{"compound": "hexagonal Na3Sb", "space_group": "P63/mmc", "system": "+2% biaxial strain in the (0001) plane", "method": "rSCAN", "electron effective mass [m₀]": 0.10}